First-principles data

| Formula | Space group | Method | Remark | Result |
|---|---|---|---|---|
| ordered CoNiGe₀.₅Si₀.₅ | P4mm | DFT (LDA) | doubtful: it includes the strain energy of another functional's geometry | E_f -0.34 eV atom⁻¹ |
| C₄H₃P₃ | Pc | HSE06+D3 | - | volumetric mass density 1.425 g/cc; mean NN distance 1.315 Å; lattice constant a 6.025 Å; b 4.238 Å; c 13.15 Å; β (conventional cell) 92.33 deg |
| CaSrSTe | R3m | hybrid DFT (HSE06) | - | computed bandgap 2.32 eV |
| Cd1 Cu2 Si1 Te4 | Ama2 | TM | doubtful | electron effective mass m* 0.12 m0 |